Calculated properties

1. *C$_{2}$H$_{5}$ + *O → *C$_{2}$H$_{4}$ + *OH on Ru(10$\bar{1}$5): r²SCAN+rVV10//rev-vdW-DF2 (remark: not checked against measurements) reaction energy E$_{rxn}$, non-interacting separate adsorbates -0.14 eV
2. bare Mo(110), reaction MoCl5 → MoCl4* + Cl* at a full inhibitor layer of diethyl disulfide (bound by Et2S2 → 2 C2H5S*; 2.6 per nm²), less one molecule per cell,, 1.54 nm² cell: r²SCAN+rVV10 (remark: not checked against measurements; the inhibitors move aside, over an unknown barrier) ΔE$_{rxn}$ (separated reactants → adsorbed products) -6.90 eV